DFT results

r²SCAN run on Sm3 Tl5 (Cmcm) finished: formation energy per atom = -0.47 eV/atom
r²SCAN run on Ge1 Si1 (P-6m2) finished: NLO coefficient d_powder = 0.94 pm/V, d_max for E(2ω) ∥ E(ω) = 1.36 pm/V, Miller's ratio = 0.001 pm/V
r²SCAN run on Al1 Au2 Ca8 (C2/m) finished: electric field gradient Vzz at Au = -5.20 ×10²¹ V/m², electric field gradient asymmetry η at the gold nucleus = 0.59, absolute value of the nuclear quadrupole coupling constant of gold = 68.8 MHz, highest ν_NQR(Au) = 36.3 MHz
r²SCAN run on Cs2 K1 Np2 O7 (P21) finished: cohesive energy Ec = 5.37 eV/atom, mass density = 6.67 g/cm^3
r²SCAN run on Na1 O6 Pt1 Sr3 (R-3c) finished: spin-wave stiffness = 407 meV Å², exchange stiffness A = 1.0 pJ/m
r²SCAN run on Al1 Au2 In3 (P-4m2), 197Au Mössbauer spectrum finished: Au quadrupole splitting = -0.18 mm/s, electric field gradient Vzz at Au = -1.67 ×10²¹ V/m², electric field gradient asymmetry η at the gold nucleus = 0.42
r²SCAN run on Ir1 Ni1 Ti1 (P63/mmc), 193Ir Mössbauer spectrum finished: Ir quadrupole splitting = -3.43 mm/s, electric field gradient Vzz at Ir = -22.2 ×10²¹ V/m², electric field gradient asymmetry η at the iridium nucleus = 0.00
r²SCAN run on Au2 Ge4 Rh2 Sr3 (Immm), 197Au Mössbauer spectrum finished: Au quadrupole splitting = 4.24 mm/s, electric field gradient Vzz at Au = 39.9 ×10²¹ V/m², electric field gradient asymmetry η at the gold nucleus = 0.10
DD-RSH-CAM run on SrCaTi2O6 (Pmc21), O vacancy, site 2b at 0.5 0.32 0.49 (remark: further charges may be stable) finished: double donor level (2+/+) below Ec = 0.09 eV
r²SCAN run on rubidium dodecahydro-closo-dodecaborate (Rb2B12H12) (Fm-3), for T = 300 K finished: median relaxation time of heat-carrying phonons = 6.1 ps
r2SCAN + spin-orbit coupling run on Cd4 Te5 Zn1 (R3m), electrons finished: maximum S²σ/τ at 300 K = 1.2 ×10¹⁰ W/(m K² s), maximum S²σ/τ at 600 K = 3.2 ×10¹⁰ W/(m K² s), maximum S²σ/τ at 900 K = 5.7 ×10¹⁰ W/(m K² s)
r2SCAN+rVV10 run on 2D heterostructure SnS/PdSe2 finished: interlayer dipole step = -0.235 eV
r2SCAN with HSE06 band edges run on In4 O12 Sn3 (P1), Pm at the In position (Pm_In), 1a site (0, 0, 0), most favorable growth conditions for the defect (remark: further charges may be stable) finished: formation energy in the 0 charge state with the Fermi level at the valence band maximum = 0.86 eV
r²SCAN run on RaMnOsO6 (C2), 189Os Mössbauer spectrum finished: nuclear quadrupole coupling constant of osmium = -12.91 mm/s, electric field gradient Vzz at Os = -18.1 ×10²¹ V/m², electric field gradient asymmetry η at the osmium nucleus = 0.14
r2SCAN+rVV10 run on La1 Sb1 Sc1 (I4/mmm) finished: magnetic moment = 0.60 Bohr magnetons per atom
r²SCAN run on Au2 Ru1 Y3 (P4/mmm) finished: electric field gradient Vzz at Au = -5.11 ×10²¹ V/m², electric field gradient asymmetry η at the gold nucleus = 0.00
r2SCAN+rVV10 run on In2O3(100) grown on PbTe(100) finished: separation work = 0.94 J/m2, dipole potential step across the interface = 0.75 eV
r²SCAN run on Al2 Au1 Rh1 (P4/mmm) finished: electric field gradient Vzz at Au = 2.97 ×10²¹ V/m², electric field gradient asymmetry η at the gold nucleus = 0.00, absolute value of the nuclear quadrupole coupling constant of gold = 39.2 MHz, highest ν_NQR(Au) = 19.6 MHz
r²SCAN run on Th3Pt4 (R-3) finished: electric field gradient asymmetry η at the thorium nucleus = 0.75
r2SCAN + spin-orbit coupling run on Ba1 Cu1 S1 Te2 Y1 (Cmcm) (remark: The undoped crystal's own electrons and holes change the coefficient by 10 μV/K or more up to 10¹⁹ per cm³ at 900 K, and the second set's often at heavier doping and lower temperature too. Those values hang on the gap, and on giving electrons and holes the same relaxation time. r2SCAN usually makes a gap too narrow. HSE06 gives these bands a gap of 1.06 eV) finished: intrinsic c-axis thermopower at 300 K = -386 μV K⁻¹
r2SCAN + spin-orbit coupling run on Co2 Mg1 Ti2 (P4/mbm) finished: mL(Co) with spins along the c direction = 0.033 Bohr magnetons, μ_orb of Co (spins ∥ [1 −1 0]) = 0.031 Bohr magnetons
r²SCAN run on Cs2 O6 Pt1 Te1 (P-3m1), for T = 300 K finished: κ_lat = 9.7 W/mK, lattice contribution to thermal conductivity in the isotopically pure limit = 10 W/mK, lattice thermal conductivity κL for 100 nm grains = 7.0 W/mK, lattice contribution to the thermal diffusivity = 5.8 mm²/s, heat-capacity-weighted mean anharmonic linewidth relative to frequency (%) = 4.7
r²SCAN run on Au2 Zn15 Zr2 (R-3m) finished: absolute value of the nuclear quadrupole coupling constant of gold = 51.7 MHz, highest ν_NQR(Au) = 25.9 MHz
r2SCAN + spin-orbit coupling run on Fe1 Ge2 Ir1 La1 (I-4m2) finished: mL(Fe) with spins along the c direction = 0.055 Bohr magnetons, mL(Ir) with spins along the c direction = 0.024 Bohr magnetons, μ_orb of Fe (spins ∥ [110]) = 0.129 Bohr magnetons, μ_orb of Ir (spins ∥ [110]) = 0.048 Bohr magnetons
r2SCAN + spin-orbit coupling run on Ni15 Pt1 Zn4 (P4/mmm) finished: mL(Pt) with spins along the c direction = 0.097 Bohr magnetons, m_orb(Pt) for M ∥ a = 0.124 Bohr magnetons
HSE06 run on molybdenite (molybdenum disulfide) (P63/mmc), Ta at the Mo position complexed with an interstitial H atom (Ta_Mo–H_i) (remark: shallow levels aren't counted) finished: only thermodynamically stable charge state = 0 e
r²SCAN run on Ag7 Al2 Au2 (C2/m) finished: electric field gradient Vzz at Au = -17.3 ×10²¹ V/m², electric field gradient asymmetry η at the gold nucleus = 0.51, absolute value of the nuclear quadrupole coupling constant of gold = 228 MHz, highest ν_NQR(Au) = 119 MHz
r²SCAN run on Au1 Ca1 Sc1 Se3 (P21/m) finished: electric field gradient Vzz at Au = 19.6 ×10²¹ V/m², electric field gradient asymmetry η at the gold nucleus = 0.14
r²SCAN run on Co2 Ga3 Sc2 (C2/m) (remark: The state that began with all its spins parallel has lost its moments, and lies 4.8 meV per spin above this order in r2SCAN, which is far less than parallel spins do in the model. So its spins don't follow the model, and none of these values can be relied on) finished: mean spins by Hirshfeld partitioning (Co) = 0.49 μB
r2SCAN + spin-orbit coupling run on RaLaMgRuO6 (I-4) finished: orbital contribution to the Ru magnetic moment with spins oriented along [1 −0.79 0] = -0.008 Bohr magnetons, mL(Ru) with spins along the c direction = -0.005 Bohr magnetons
r²SCAN run on a-Ti0.7Mg0.3O1.7/In2AsP stack (remark: a learned potential made the glass; this method failed its lab check) finished: insulator density = 3.322 g/cm^3, insulator's high-frequency relative permittivity ε∞ = 4.204
r²SCAN run on Ni1 Pt1 Ta1 V1 (Pmmm) finished: electric field gradient Vzz at Pt = -13.6 ×10²¹ V/m², electric field gradient asymmetry η at the platinum nucleus = 0.23